Calculated properties

When MgZn3Se3Te (Amm2) (+3% biaxial strain in the (001) plane) is calculated with DFT-PBEsol, the calculated VBM–CBM gap is 1.11 eV.